DFT results

SOGGA gives cadmium replacing zinc in Ir3Zn (space group I4/mmm, #139) (1-in-8 replacement) a DOS within ~0.4 eV of E_F of 0.659 states/eV per atom. r²SCAN gives neutral antisite germanium on the cobalt sublattice (6-fold site) in Ti4Co7Ge3Si3 (space group R3m, #160) (34-atom supercell) a DOS within ~0.4 eV of E_F of 0.731 states/eV per atom. HSE gives Mg3Y3AuCu2 (space group P31m, #157) a DOS within ~0.4 eV of E_F of 0.712 states/eV per atom. r²SCAN predicts that a neutral indium vacancy in Ni9InSn2 (space group P4/mmm, #123) (48-atom supercell) has a DOS within ~0.4 eV of E_F of 0.754 states/eV per atom, a degree of spin polarisation around E_F of -37.46 %, a net magnetic moment of the simulation cell (spin only) of 7.804 Bohr magnetons and a maximum atom-resolved spin moment of 0.536 Bohr magnetons.